{"formula": "YPd", "sg": "Cmcm", "case": "+1.2% uniaxial strain along [010]", "xc": "MACE-MPA-0 (machine-learned potential)", "volume per atom [Å³ per atom]": 23.0}
{"formula": "Mg4GaSn", "sg": "P4/mmm", "xc": "r2SCAN+SOC", "volume per atom [Å³ per atom]": 24.0}